In6Si2O7 (#147) was studied in r²SCAN, where its net magnetization equals 0.00 μB per atom.

Within r²SCAN, LaZn2 (Imma) is found to have a density of 6.75 g/cm^3, an E_compound − E_competing phases of -47 meV atom⁻¹, a cohesive energy per atom of 2.69 eV per atom and a density of states at the Fermi level of 0.87 per eV per atom.

Na4UO2(CO3)3 (Cc) was studied in HSE, where its energy cost of CO2 loss equals 1.20 eV per molecule.

LaIBr (#160) was studied in r2SCAN+D4, where its atomic volume equals 37.9 Å^3/atom.

Within r²SCAN, the (01-11) facet of ordered Na0.5Li1.5S (#164) is found to have an E_vac − E_VBM of 4.70 eV.

Within r2SCAN+rVV10, YZr2Te3 (#194) is found to have a cohesive energy per atom of 5.16 eV per atom and a density of states at the Fermi level of 0.353 per eV per atom.

Hf3V8Cr (#115) was studied in r²SCAN, where its formation energy per atom equals 0.08 eV per atom.

Within r2SCAN+U, MgTiTeO6 (#149) is found to have a net magnetization of 0.00 μB per atom.

Bi4As2S3 (#62) was studied in r2SCAN+rVV10, where its formation energy per atom equals -0.20 eV per atom.

Ni2ZrO5 (#55) was studied in r2SCAN+U, where its computed bandgap energy equals 0.97 eV.

CuHfVO5 (#14) was studied in r²SCAN, where its density equals 5.90 g/cm^3, its E_compound − E_competing phases equals 85 meV atom⁻¹ and its cohesive energy per atom equals 6.19 eV per atom.

Sc2ZrO5 (Cc) was studied in r²SCAN, where its computed bandgap energy equals 4.45 eV.

Y2MgO4 (#11) was studied in r²SCAN, where its density equals 4.89 g/cm^3 and its cohesive energy per atom equals 6.57 eV per atom.

Within r²SCAN, MgCuZn3 (#156) is found to have an atomic volume of 14.6 Å^3/atom.

Cu5FeSc4Al2O13 (#187) was studied in r2SCAN+U, where its bulk modulus equals 164 GPa.

Ba3Mn2Ta2O12 (Pn-3m) was studied in r2SCAN+U, where its modulus of rigidity (G) equals 125 GPa and its E equals 304 GPa.

Within r²SCAN, AlGe2N3 (Cc) is found to have an atomic volume of 12.3 Å^3/atom.

Within TASK, P2SeS4 (#82) is found to have a computed bandgap energy of 2.82 eV.

ordered V3As0.5P0.5 (#200) was studied in r²SCAN, where its atomic volume equals 12.6 Å^3/atom.

Within r2SCAN+U, by a search for non-collinear orders, Cu5MnSc6O13 (#187) is found to have a net magnetisation with non-collinear spins allowed of 0.00 μB per formula unit.

Within r²SCAN, Sr2Al2TiO7 (#113) is found to have an atomic volume of 14.2 Å^3/atom.

Within r²SCAN, lanthanum monoantimonide (LaSb) (#109) is found to have a density of 6.09 g/cm^3, a cohesive energy per atom of 4.52 eV per atom and a density of states at the Fermi level of 0.031 per eV per atom. As measured, LaSb (Fm-3m) has a cohesive energy of 913 kJ/mol (heats of formation).

Within r²SCAN, TmCrGe (#38) (remark: 4f moments left out) is found to have a max. atomic moment of 3.52 μB, a magnetisation μ_0M of 0.00 T, an abs((N_↑ − N_↓)/(N_↑ + N_↓)) at E_F of 0.00 % and a lowest energy among non-FM spin configurations, referenced to FM of -326 meV per magnetic atom.

Within r2SCAN+rVV10, Sn2SbO6 (#15) is found to have an atomic volume of 12.4 Å^3/atom.